At the ωB97M-V//r²SCAN+rVV10 level, OH adsorbed on α-cristobalite SiO2(101) with 4.9 F per nm² (coverage 0.61 per nm², intact) (remark: not checked against measurements) shows an adsorption energy (negative if bound) of -0.23 eV.

According to LAK with a full core hole on r²SCAN geometries, an O atom (neighbours Ga at 1.82 Å (which has 4 O), Ga at 1.86 Å (5 O), In at 2.25 Å (6 O)) in a-InGaZnO (In:Ga:Zn = 1:3:2) (defect-free, quenched sample 1, 1 eV broadening, energy scale calibrated to ZnO's measured peak) (remark: such values missed their lab check; a learned potential made the glass) has an O K-edge absorption threshold (taken at a cross-section of 0.25 Mb) of 532.39 eV, an absorption-weighted mean photon energy ⟨E⟩ at the O K edge from 528 to 548 eV of 538.46 eV, an oxygen K-edge absorption peak energy (1st of 5 peaks) of 534.2 eV, an O K-edge XAS peak position (peak 2 of 5) of 535.7 eV, an O K-edge XANES peak position (peak 3 of 5) of 538.0 eV and a 4th peak energy in O K-XANES (of 5 peaks) of 540.7 eV.

At the a collision-limit estimate on ωB97M-V//PBE0-D3(BJ) level, the gas-phase reaction HfCl3(OtBu) → HfCl3 + OtBu (remark: not checked against measurements) shows a log₁₀ of the upper-bound high-pressure-limit rate coefficient in s⁻¹ at 200 °C of -38.6, a log₁₀ of the upper-bound high-pressure-limit rate coefficient in s⁻¹ at 300 °C of -28.5 and a log₁₀ of the upper-bound high-pressure-limit rate coefficient in s⁻¹ at 400 °C of -21.4.

According to optB88-vdW//rev-vdW-DF2, the reaction Ru(EtCp)2* → Ru(EtCp)* + (EtCp)* on Ru(0001) precovered with 10.1 H per nm² (1.59 nm² cell) (remark: the same calculation in rev-vdW-DF2 missed its lab check on clean surfaces' barriers; the search may have missed a lower arrangement of the layer; the clean surface's value is doubtful; DFT didn't follow the whole path) has a difference in gas-referenced transition-state energy between the covered and clean surfaces (covered − clean) of 0.05 eV.

According to PBEsol (partly with r²SCAN force constants) + T-matrix and Boltzmann transport, the H interstitial in BN in F-43m (charge +1, no free-carrier scattering, 1e20 defects/cm³) (remark: the same calculation in r2SCAN missed its lab check on dopants that give free carriers; the defect's scattering is probably a little low; from a small supercell, whose images affect the defect strongly; rough, as an atom is too loosely held to be harmonic) has a lattice thermal conductivity κL at 200 K of 692 W/mK, a lattice thermal conductivity κL at 400 K of 406 W/mK and a lattice thermal conductivity κL at 600 K of 328 W/mK.

According to RPBE//rev-vdW-DF2, O3* dissociation to O2* + O* at the (111) surface of nickel (remark: a stray imaginary mode, so a lower structure may lie near; it probably has a faster way to split; no saddle, as the path falls straight to the products) has an energy of the highest point on the proposed path relative to the adsorbed reactant of 0.25 eV.

According to HSE06 on r²SCAN+rVV10 geometries, Mg and Nb co-doped wurtzite GaN (33.3% and 16.7% of cation sites, respectively) (stress-free, one quasi-random Ga24Mg16Nb8N48 cell) (remark: this method missed its lab check) has a computed E_gap (counting any defect levels) of 2.31 eV.

According to scalar-relativistic MP2, the Ru + Te system (two neutral atoms in free space) (lowest electronic state found, relative to the separate atoms) (remark: not checked against measurements) has a V(r = 1.8 Å) of 3.195 eV, a V(r = 2 Å) of -1.129 eV and a V(r = 2.2 Å) of -2.776 eV.